Simulation summary

Q: What does HSE06 hybrid DFT give for NaCdAs(010) surface (Pnma, No. 62) (slab thickness = 8.9 Å)?
A: The EA is 3.47 eV.

Q: What does DFT-LDA give for an ultrathin sheet of AlB₃N₂P₂ (Cm, No. 8) (1-layer slab) (remark: doubtful)?
A: The EA is 3.93 eV.

Task: estimate the r²SCAN+D3(BJ) result for an ultrathin sheet of TiS₂ (C2/m, No. 12) (4-layer).
Answer: EA 5.91 eV

Task: estimate the HSE06+D3 result for an ultrathin sheet of Ga₂S₃ (Cmc2₁, No. 36) (2-layer).
Answer: EA 4.35 eV

Task: estimate the r2SCAN meta-GGA result for CaAg₂GeF₈(010) surface (Cmmm, No. 65) (slab thickness = 3.8 Å).
Answer: EA 3.82 eV

Task: estimate the HSE06 hybrid DFT result for substitutional sulfur on the bromine site (next to 3 Pb) in a sheet of CaPb₂Br₆ (1/18 substitution).
Answer: EA 6.28 eV

Task: estimate the HLE17 result for the (100) surface of Cs2CdAsH (P21/m) (21.7 Å film).
Answer: EA 1.05 eV

Q: What does sX-LDA give for the (010) surface of HPbOI (Pnma) (4.2 Å film)?
A: The EA is 2.86 eV.